According to DFT-r2SCAN, the (110) surface of Y5Ir4Ge10 (space group P4/mbm) has an E_vac − EF of 3.48 eV.